Formula; Space group; Case; Method; Remark; Result; measured
trigonal WMo2Te6; P3m1; Fe_{Mo} (site 2 of 2), substituted fraction x = 1/8; PBE; -; "net spin magnetic moment per cell 2 μ_B; maximum spin magnetic moment on a single atom 2.201 μ_B"; -
rhombohedral PbCdSeTe; R3m; (11-20)-oriented surface, 8.7-Å-thick slab; HSE06@PBE; -; conduction band minimum below the vacuum level 3.2 eV; -
tetragonal CdCl2; P-4m2; atomically thin sheet, 3L; r2SCAN+D3(BJ); -; directionally averaged hole effective mass (harmonic mean) 1.310 mₑ; -
monoclinic LiCuO2; C2/m; (100)-oriented surface, 12.5-Å-thick slab; PBEsol; -; "average nearest-neighbor distance ⟨dNN⟩ 1.892 Å; extent of the slab's atomic coordinates along the surface normal 10.62 Å; shortest interatomic distance d_min 1.830 Å"; -
CuPt-ordered Ga2AsSb; R3m; (11-20) surface, 8.3 Å film; PBEsol; -; conduction band minimum below the vacuum level 4.0 eV; -
TiSeS; -; atomically thin sheet; HSE06; -; conduction band minimum below the vacuum level 5.5 eV; -
NbC; -; slab cut parallel to the (001) plane, ca. 9 Å thick, outermost niobium exchanged for chromium; LDA; -; magnetic moment per atom 0.4 μB per atom; -
tetragonal ordered Pt5CdAs0.5P0.5; I4/mmm; -; PET-OMat-S (machine-learned potential); -; B0 185 GPa; -
monoclinic MoTeSe; C2/m; atomically thin sheet, layer count 1; HSE06@PBE; -; calculated band gap 1.7 eV; -
tetragonal RuCuAg; I4mm; neutral Va_{Ru}, 27-atom host supercell, chemical potentials taken from the elemental phases; PET-OMat-S (machine-learned potential); -; formation energy -0.3 eV; -
tetragonal BaMnAu2; P4/mmm; (110)-oriented surface, 7.3-Å-thick slab; RPBE; -; electron work function 2.4 eV; -
monoclinic PtNi7; C2/m; Pd_{Ni} (site 4 of 4), 7.14% Pd-doped; PBEsol; -; "N(E) within ~0.4 eV of EF 1.497 states/eV per atom; spin polarization near the Fermi level -58.17 %; net spin magnetic moment per cell 9.262 μ_B; maximum spin magnetic moment on a single atom 0.751 μ_B"; -
orthorhombic TiMo2; Fmmm; (001)-oriented surface, 19.7-Å-thick slab; PET-OMat-S (machine-learned potential); -; γ_surf 2.7 J m⁻²; -
monoclinic As2Se3; C2/m; -; GLLB-SC; -; me* 0.22 mₑ; As2Se3 (phase not stated): electron mass 0.36 m_e
2H-WSe2; P63/mmc; Bi substituting for Se, 1 in 16; r2SCAN; doubtful: the moment doesn't fit the electron count, so bands are partly filled on this k-mesh; "net spin magnetic moment per cell 0.864 μ_B; maximum spin magnetic moment on a single atom 0.121 μ_B"; -
rhombohedral ordered Mg0.75Zn0.25Se; R-3m; -; PET-MAD-S 1.6 (machine-learned potential); -; ΔEf -1.2 eV atom⁻¹; -